First-principles data

Within HSE, C on Ga's site with added H near the interface of Al2O3 on GaN(0001) (1.3 Å into the GaN from interface 1, the Ga face, (0001), of GaN against Al2O3) (remark: one site in one model; includes a wider rearrangement of the stack; the passivant doesn't stay bonded at the defect; not checked against measurements) is found to have an energy released on binding a free H atom, with the defect in charge state -2 both before and after of 3.94 eV. Within r²SCAN, B on Si's site with added H near the interface of pseudomorphic Si0.75Ge0.25 on Si(001) (7.6 Å into the Si0.75Ge0.25 from interface 1) (remark: one site in one model; the passivant doesn't stay bonded at the defect; not checked against measurements) is found to have an energy released on binding a free H atom, with the defect in charge state -1 both before and after of 0.47 eV. Within HISS, an O dangling bond (backed by three Hf) with added H near the interface of amorphous HfO2 on monolayer WS2 (1.5 Å into the amorphous HfO2 from interface 2) (remark: one site in one model; a lower structure may be missing; not checked against measurements) is found to have an energy released on binding a free H atom, with the defect in charge state 0 both before and after of 5.09 eV, an Eb (>0 bound, free H atom reference) at midgap EF in ML WS2 of 3.96 eV and a H binding energy vs. the free atom, positive when bound, EF at the 1L-WS2 CBM of 2.88 eV. N on O's site with added H near the interface of amorphous Al2O3 on amorphous InGaZnO4 (2.7 Å into the amorphous InGaZnO4 from interface 2) was studied in r²SCAN (remark: one site in one model; includes a wider rearrangement of the stack; the passivant doesn't stay bonded at the defect; an unsure charge correction; its depth differs with its charge; not checked against measurements), where its energy released on binding a free H atom, with the defect in charge state +2 both before and after equals 3.65 eV. a Ga dangling bond (backed by three N) with added H near the interface of Si3N4 on GaN(1-100) (0.6 Å into the GaN from interface 1) was studied in r²SCAN (remark: one site in one model; a lower structure may be missing; not checked against measurements), where its energy released on binding a free H atom, with the defect in charge state 0 both before and after equals 3.03 eV, its energy cost of removing the bound H as a free atom with EF at mid-gap of GaN equals 1.77 eV and its energy released on binding a free H atom with the Fermi level at the bottom of the GaN conduction band equals 2.95 eV. Within HISS, V_O–H complex near the a-SiO2/a-InGaZnO4 interface (3.1 Å into the amorphous InGaZnO4 from interface 2) (remark: one site in one model; not checked against measurements) is found to have an energy released on binding a free H atom, with the defect in charge state +1 both before and after of 3.26 eV and a binding energy of H relative to a free H atom (positive if bound), Fermi level at the CBM of amorphous InGaZnO4 of 2.53 eV. Within r²SCAN, an O vacancy with added H near the interface of HfO2/SiO2 on Si(001) (model 2) (0.8 Å into the amorphous SiO2 from interface 1, the upper (001) face of Si against SiO2) (remark: one site in one model; the passivant doesn't stay bonded at the defect; includes a wider rearrangement of the stack; not checked against measurements) is found to have an energy released on binding a free H atom, with the defect in charge state 0 both before and after of 1.07 eV. an O vacancy with added H near the interface of SiO2 on Si0.5Ge0.5(001) strained to Si (0.3 Å into the Si0.5Ge0.5 from interface 1) was studied in HISS (remark: one site in one model; not checked against measurements), where its energy released on binding a free H atom, with the defect in charge state 0 both before and after equals 1.84 eV, its E_bind(H) (relative to the isolated atom, εF at the VBM of Si0.5Ge0.5, positive if exothermic) equals 2.26 eV, its energy cost of removing the bound H as a free atom with EF at mid-gap of Si0.5Ge0.5 equals 1.84 eV and its energy released on binding a free H atom with the Fermi level at the bottom of the Si0.5Ge0.5 conduction band equals 2.07 eV. an N vacancy with added H near the interface of HfO2 on GaN(0001) (1.5 Å into the GaN from interface 1, the Ga face, (0001), of GaN against HfO2) was studied in r²SCAN (remark: one site in one model; the defect moves or rebonds away from this site; includes a wider rearrangement of the stack; the passivant doesn't stay bonded at the defect; its depth differs with its charge; not checked against measurements), where its energy released on binding a free H atom, with the defect in charge state +3 both before and after equals 2.01 eV, its energy released on binding a free H atom, with the defect in charge state +2 both before and after equals 2.49 eV, its E_bind(H) (relative to the isolated atom, εF at the VBM of GaN, positive if exothermic) equals 4.37 eV and its energy cost of removing the bound H as a free atom with EF at mid-gap of GaN equals 2.98 eV. Within HISS, Sn_Ga with added H near the a-HfO2/a-InGaZnO4 interface (1.2 Å into the amorphous InGaZnO4 from interface 1) (remark: one site in one model; includes a wider rearrangement of the stack; not checked against measurements) is found to have an energy released on binding a free H atom, with the defect in charge state 0 both before and after of 4.09 eV. Within r²SCAN, O on N's site with added H near the interface of Si3N4 on the polar faces of Al0.25Ga0.75N (4.1 Å into the Al0.25Ga0.75N from interface 1, the metal face, (0001), of Al0.25Ga0.75N against Si3N4) (remark: one site in one model; not checked against measurements) is found to have an energy released on binding a free H atom, with the defect in charge state +1 both before and after of -0.09 eV. Within HISS, V_O–H complex near the a-HfO2/a-In3GaZn2O8 interface (0.1 Å into the amorphous HfO2 from interface 1) (remark: one site in one model; the defect moves or rebonds away from this site; a lower structure may be missing; the passivant doesn't stay bonded at the defect; includes a wider rearrangement of the stack; not checked against measurements) is found to have an energy released on binding a free H atom, with the defect in charge state +2 both before and after of 1.74 eV, a H binding energy with EF at midgap of a-In3GaZn2O8 (free-atom reference, positive = bound) of 4.17 eV and a binding energy of H relative to a free H atom (positive if bound), Fermi level at the CBM of amorphous In3GaZn2O8 of 2.58 eV. Within HSE, Si on Ga's site with added H near the interface of amorphous Al2O3 on β-Ga2O3(-201) (2.3 Å into the β-Ga2O3 from interface 1) (remark: one site in one model; its depth differs with its charge; not checked against measurements) is found to have a binding energy (positive if bound) relative to a free H atom (Fermi level at the VBM of β-Ga2O3) of 5.35 eV, a binding energy (positive if bound) relative to a free H atom (Fermi level at mid-gap of β-Ga2O3) of 3.25 eV and a binding energy (positive if bound) relative to a free H atom (Fermi level at the CBM of β-Ga2O3) of 1.16 eV. near-interface B_C–H complex in the SiO2/4H-SiC(11-20) system (2.2 Å into the 4H-SiC from interface 1) was studied in HSE (remark: one site in one model; not checked against measurements), where its energy released on binding a free H atom, with the defect in charge state -1 both before and after equals 1.01 eV, its E_bind(H) (isolated-atom reference, exothermic positive, EF at midgap of 4H-SiC) equals 2.58 eV and its binding energy relative to an isolated H atom with the Fermi level at the conduction band minimum of 4H-SiC (positive = bound) equals 1.01 eV. a P vacancy with added H near the interface of pseudomorphic In0.5Ga0.5As on InP(001) (2.3 Å into the InP from interface 1) was studied in r²SCAN (remark: one site in one model; not checked against measurements), where its energy released on binding a free H atom with the Fermi level at the bottom of the In0.5Ga0.5As conduction band equals 2.36 eV. Within r²SCAN, the H-decorated V_O near the interface between the (001) face of monoclinic HfO2 and amorphous SiO2 (0.6 Å into the amorphous SiO2 from interface 1) (remark: one site in one model; its rebonding leaves an atom further out short of a bond; not checked against measurements) is found to have an energy released on binding a free H atom, with the defect in charge state -1 both before and after of 3.04 eV and a binding energy (positive if bound) relative to a free H atom (Fermi level at the CBM of monoclinic HfO2) of 2.88 eV. V_O + H near the interface of amorphous HfO2 on single-layer MoS2 (1.1 Å into the amorphous HfO2 from interface 1) was studied in HSE06+D3(BJ) (remark: one site in one model; the defect moves or rebonds away from this site; a lower structure may be missing; the passivant doesn't stay bonded at the defect; includes a wider rearrangement of the stack; not checked against measurements), where its energy released on binding a free H atom, with the defect in charge state +2 both before and after equals -1.71 eV, its H binding energy vs. the free atom, positive when bound, EF at the 1L-MoS2 VBM equals 4.64 eV, its Eb (>0 bound, free H atom reference) at midgap EF in ML MoS2 equals 3.58 eV and its H binding energy vs. the free atom, positive when bound, EF at the 1L-MoS2 CBM equals 2.52 eV. a •In≡As2O dangling bond with an added H, near the Al2O3/InAs(001) interface with In termination (0.5 Å into the InAs from interface 2, the lower cation-terminated (001) face of InAs against Al2O3) was studied in HSE (remark: one site in one model; a nearby site is lower; a lower state of another sort isn't counted; a lower structure may be missing; not checked against measurements), where its E_bind(H) (relative to the isolated atom, εF at the VBM of InAs, positive if exothermic) equals 1.39 eV, its energy cost of removing the bound H as a free atom with EF at mid-gap of InAs equals 1.51 eV and its energy released on binding a free H atom with the Fermi level at the bottom of the InAs conduction band equals 1.63 eV. an O vacancy with added H near the interface of amorphous La2O3 on amorphous HfO2 (0.5 Å into the amorphous HfO2 from interface 1) was studied in r²SCAN (remark: one site in one model; not checked against measurements), where its energy released on binding a free H atom, with the defect in charge state +1 both before and after equals 3.68 eV, its energy released on binding a free H atom, with the defect in charge state 0 both before and after equals 3.07 eV, its energy released on binding a free H atom, with the defect in charge state -1 both before and after equals 3.12 eV and its binding energy of H relative to a free H atom (positive if bound), Fermi level at the CBM of amorphous La2O3 equals 3.12 eV. N_O with added H near the a-Al2O3/a-InGa3Zn2O8 interface (2.5 Å into the amorphous InGa3Zn2O8 from interface 1) was studied in HISS (remark: one site in one model; includes a wider rearrangement of the stack; the passivant doesn't stay bonded at the defect; not checked against measurements), where its energy released on binding a free H atom, with the defect in charge state +1 both before and after equals 3.63 eV. Si-site B complexed with H in the vicinity of the Si(001)–Si4O5N2 interface (3.5 Å into the Si from interface 1) was studied in r²SCAN (remark: one site in one model; not checked against measurements), where its energy released on binding a free H atom, with the defect in charge state -1 both before and after equals 1.40 eV, its H detachment energy to a free atom (electron chemical potential at the Si valence band top, positive if bound) equals 2.47 eV, its BE relative to gas-phase atomic H (EF = (EC + EV)/2 of Si, positive = favorable binding) equals 2.10 eV and its binding energy Eb with respect to a free H atom (EF at the Si CBM, Eb > 0 if bound) equals 1.72 eV. V_O–H complex near the a-HfO2/a-Al2O3 interface (1.9 Å into the amorphous Al2O3 from interface 1) was studied in r²SCAN (remark: one site in one model; a lower structure may be missing; not checked against measurements), where its H binding energy with EF at midgap of a-HfO2 (free-atom reference, positive = bound) equals 2.72 eV. Within HSE, V_O–H complex near the a-La2O3/a-SiO2 interface (3.1 Å into the amorphous La2O3 from interface 1) (remark: one site in one model; a lower electronic state wasn't relaxed; not checked against measurements) is found to have an energy released on binding a free H atom, with the defect in charge state -1 both before and after of 3.43 eV and a binding energy of H relative to a free H atom (positive if bound), Fermi level at the CBM of amorphous La2O3 of 3.43 eV. Sn on Ga's site with added H near the interface of amorphous SiO2 on β-Ga2O3(-201) (2.6 Å into the β-Ga2O3 from interface 1) was studied in HISS (remark: one site in one model; includes a wider rearrangement of the stack; not checked against measurements), where its binding energy (positive if bound) relative to a free H atom (Fermi level at the CBM of β-Ga2O3) equals 2.26 eV.